Crystal & Case & Theory & Remark & Result \\
\hline
gaseous Pt(CO)2(PH3) & name: dicarbonyl(phosphine)platinum & binary-encounter-Bethe (BEB) theory on G0W0 levels//ωB97X-D3(BJ) & not checked against measurements & maximum total ionisation cross section by electron impact 18.3 Å²; electron kinetic energy at the ionisation cross-section peak (E$_{peak}$) 76 eV \\
gaseous PH2(OSiMe3) & name: (trimethylsiloxy)phosphine & binary-encounter-Bethe (BEB) theory on G0W0 levels//ωB97X-D3(BJ) & this method missed its lab check & maximum total ionisation cross section by electron impact 18.6 Å² \\
gaseous Ti(CF3)Cl3 & name: trichloro(trifluoromethyl)titanium & binary-encounter-Bethe (BEB) theory on G0W0 levels//ωB97X-D3(BJ) & not checked against measurements & maximum total ionisation cross section by electron impact 17.7 Å²; electron kinetic energy at the ionisation cross-section peak (E$_{peak}$) 84 eV \\
gaseous SnCl4(NMe3) & name: tetrachloro(trimethylamine)tin & binary-encounter-Bethe (BEB) theory on Hartree-Fock orbitals with an ωB97M-V threshold & this method missed its lab check & maximum total ionisation cross section by electron impact 25.2 Å² \\
gaseous c-C5H10 & name: cyclopentane & binary-encounter-Bethe (BEB) theory on G0W0 levels//ωB97X-D3(BJ) & this method missed its lab check & maximum total ionisation cross section by electron impact 14.2 Å² \\
gaseous LaF3 & name: lanthanum trifluoride & binary-encounter-Bethe (BEB) theory on G0W0 levels//ωB97X-D3(BJ) & not checked against measurements & maximum total ionisation cross section by electron impact 8.71 Å²; electron kinetic energy at the ionisation cross-section peak (E$_{peak}$) 102 eV \\
gaseous ScCl2(NHMe) & name: dichloro(methylamido)scandium & binary-encounter-Bethe (BEB) theory on G0W0 levels//ωB97X-D3(BJ) & not checked against measurements & maximum total ionisation cross section by electron impact 16.2 Å²; electron kinetic energy at the ionisation cross-section peak (E$_{peak}$) 71 eV \\
gaseous Al(OEt)3 & name: triethoxoaluminium & binary-encounter-Bethe (BEB) theory on G0W0 levels//ωB97X-D3(BJ) & this method missed its lab check & maximum total ionisation cross section by electron impact 25.5 Å² \\
gaseous HfBr3 & name: hafnium tribromide & binary-encounter-Bethe (BEB) theory on G0W0 levels//ωB97X-D3(BJ) & not checked against measurements & maximum total ionisation cross section by electron impact 17.2 Å²; electron kinetic energy at the ionisation cross-section peak (E$_{peak}$) 60 eV \\
gaseous AlBr2 & name: aluminium dibromide & binary-encounter-Bethe (BEB) theory on G0W0 levels//ωB97X-D3(BJ) & this method missed its lab check & maximum total ionisation cross section by electron impact 11.9 Å² \\
gaseous AgCl & name: silver monochloride & binary-encounter-Bethe (BEB) theory on G0W0 levels//ωB97X-D3(BJ) & not checked against measurements & maximum total ionisation cross section by electron impact 9.63 Å²; electron kinetic energy at the ionisation cross-section peak (E$_{peak}$) 74 eV \\
gaseous TeOBr & name: bromooxotellurium & binary-encounter-Bethe (BEB) theory on G0W0 levels//ωB97X-D3(BJ) & this method missed its lab check & maximum total ionisation cross section by electron impact 10.5 Å² \\
gaseous GaH(NMe2)2 & name: bis(dimethylamido)hydridogallium & binary-encounter-Bethe (BEB) theory on Hartree-Fock orbitals with an ωB97M-V threshold & this method missed its lab check & maximum total ionisation cross section by electron impact 18.7 Å² \\
gaseous C2HCl3 & name: trichloroethylene & binary-encounter-Bethe (BEB) theory on G0W0 levels//ωB97X-D3(BJ) & this method missed its lab check & maximum total ionisation cross section by electron impact 14.1 Å² \\
gaseous AlMe2Br & name: bromodimethylaluminium & binary-encounter-Bethe (BEB) theory on G0W0 levels//ωB97X-D3(BJ) & this method missed its lab check & maximum total ionisation cross section by electron impact 13.9 Å² \\
gaseous CrF5 & name: chromium pentafluoride & binary-encounter-Bethe (BEB) theory on G0W0 levels//ωB97X-D3(BJ) & not checked against measurements & maximum total ionisation cross section by electron impact 9.17 Å²; electron kinetic energy at the ionisation cross-section peak (E$_{peak}$) 121 eV \\